the reaction Mo(PF3)6(g) + 3 O2(g) → Mo(s) + 6 POF3(g) by RPBE//rev-vdW-DF2 (remark: this method missed its lab check, putting depositions too far uphill) → electronic reaction energy -13.59 eV, reaction free energy with each gas at 1 bar (200 °C) -14.90 eV, reaction free energy with each gas at 1 bar (300 °C) -15.16 eV, reaction free energy with each gas at 1 bar (400 °C) -15.40 eV